r²SCAN molecular dynamics gives the recoil ejection of Ru from the surface of pristine ruthenium (101̄0) surface (kick 25° from the outward normal at a random open azimuth to the Ru atom, which has 8 Ru-Ru bonds to the surface and is outermost, 0.92 nm² cell at 0 K, one trajectory after a recoil of 11.24 eV) a Ru height change z(128.13 fs) − z(0) of 3.53 Å, a Ru height change z(162.59 fs) − z(0) of 4.03 Å and a Ru height change z(201.72 fs) − z(0) of 4.51 Å.